Simulation summary

Ti$_3$HfC$_2$As$_2$ (space group P3m1) / r²SCAN+SOC / electronic DOS in a window of about ±0.4 eV centered on the Fermi energy 0.527 states/eV per atom
MnHfAs2O8 (space group I-4m2), F substituting for O (2-fold site), 1 in 24 / DFT (r2SCAN) (remark: not the ground state) / net spin magnetisation per cell 16 μB / maximum local spin moment 4.445 μB
TaRuSi (space group P21/m), (010) surface, 5.6 Å film / r²SCAN+SOC / E$_{vac}$ − E$_F$ 4.6 eV
PtCs$_2$Cl$_2$Br$_2$ (space group Pmm2) / DFT (r2SCAN) / average volume per atom 40 Å^3/atom
TiCoSi (space group P21/m), (010) surface, 7.3 Å film / DFT-PBEsol / E$_{vac}$ − E$_F$ 4.6 eV
RhInF$_6$ (space group C2/m) / HSE06+D3(BJ) / calculated largest E$_g$ near the Fermi energy 3.992 eV / calculated E$_{LUMO}$ − E$_{HOMO}$ 3.992 eV
(110) Ru$_2$WTi$_3$ surface (space group P4/mmm), 8.7 Å film / LDA (VWN) / electronic DOS in a window of about ±0.2 eV centered on the Fermi energy 1.047 states/eV per atom
Ba2Rh3PdSb4 (space group P-4m2), neutral Sb-on-Rh antisite (5-fold site), 30-atom cell / rMS-RPBEl / electronic DOS in a window of about ±0.4 eV centered on the Fermi energy 0.563 states/eV per atom
(100) PdFeYSi$_2$ surface (space group I$\bar{4}$m2), 5.9 Å film / DFT (r2SCAN) (remark: doubtful) / electronic DOS in a window of about ±0.2 eV centered on the Fermi energy 0.693 states/eV per atom
silver aluminium sulfide (AgAlS$_2$) (space group R$\bar{3}$m), (11$\bar{2}$0) facet, 12.3 Å film / HSEsol / VBM depth below vacuum 6.5 eV
Sn$_2$InPd$_2$Au, (10$\bar{1}$0) surface slab, about 12 Å thick (on the ordered crystal's own axes), with Bi for the outermost Sn / rev-vdW-DF2 / E$_{vac}$ − E$_F$ 4.3 eV
(11$\bar{2}$0) SnZr$_4$C$_2$Se surface (space group P$\bar{6}$m2), 8.5 Å film / HSE03 / E$_{vac}$ − E$_F$ 3.4 eV
Ag$_3$Cs$_3$P$_2$ (space group R$\bar{3}$m) / DFT-PBEsol (remark: doubtful) / average electron effective mass 0.31 m_e
L10 iron platinum (space group P4/mmm), zinc at the iron position (ZnFe), 12.5% Zn / DFT (r2SCAN) / unit-cell edge length a 2.756 angstrom / c lattice constant 3.676 angstrom / ⟨d$_{NN}$⟩ (dopant site, 12-fold coordination) 2.719 angstrom / atomic volume change ΔΩ/Ω$_0$ 0.330 %
AuRh$_2$Sc$_5$ (space group Fmmm), neutral scandium antisite on the rhodium site (ScRh), 32-atom cell / DFT (r2SCAN) / electronic DOS in a window of about ±0.4 eV centered on the Fermi energy 0.983 states/eV per atom
Zn$_2$CoMn (space group P4mm) / SOGGA / electronic DOS in a window of about ±0.4 eV centered on the Fermi energy 0.741 states/eV per atom / spin polarization near E$_F$ -14.69 % / maximum local spin moment 2.963 μB